At the DD-RSH-CAM level, Al on Ti's site in rutile TiO2 in P42/mnm (remark: a charge may not be stable; this method missed its lab check) shows a transition level ε(+/0) measured from the VBM of 0.85 eV and a transition level ε(+/0) measured down from the CBM of 3.27 eV.
According to G0W0 from r2SCAN + r2SCAN relaxation energies, Pdᵢ in wurtzite BeO in P6₃mc, #186 (remark: a lower state may be missing; less sure for a partly filled d or f shell; the host's gap may be too narrow; not converged with the cell's size; not checked against measurements) has a transition level ε(+/0) measured from the VBM of 4.92 eV and a transition level ε(0/2-) measured from the VBM of 8.33 eV.